{"compound": "(0001) face of bare cobalt", "system": "ordered monolayer of the phosphonic acid C4H11O3P (R-PO(OH)2 → RPO3* + H2, R = butyl), 4.76 molecules per nm², 1 per cell", "method": "optB88-vdW on rev-vdW-DF2 geometries", "remark": "not checked against measurements; uncertain by about 0.2 μB", "FM slab spin moment difference, coated minus uncoated [μB per molecule]": 0.6}